Computed values

Zr₆AgAuZn₄ (I4/mmm) by SevenNet-l3i5 (machine-learned potential) (remark: doubtful: it relaxed to a cell whose proportions differ from the given one's by over 8%) → B0 110 GPa
LiAgAsCl₆ (C2) by SevenNet-l3i5 (machine-learned potential) → B0 6 GPa
Sr2CaAl (P4mm) by HSE06 → B0 19 GPa
MnIrPtAu (Pmmm) by HSE06 (remark: not the ground state) → B0 202 GPa
TaTiSi₂ (Pmn2₁) by PBEsol → B0 183 GPa
Nb₅MoCN₅ (P3m1) by PET-OMat-S (machine-learned potential) → B0 309 GPa
SrPbCu₂O₂S₂ (P3m1) by rVV10 → B0 67 GPa
Ag₂SnSeSTe (Cc) by PBEsol → B0 50 GPa